Simulation summary

Formula  Space group  Case  Theory  Lowest q = 0 optical phonon frequency ν_opt (minus sign if imaginary) [cm⁻¹]
tetragonal InN₂Sc  P4/mmm, #123  [110] axis strained uniaxially by +1.2%  PET-OMat-S (machine-learned potential)  127.8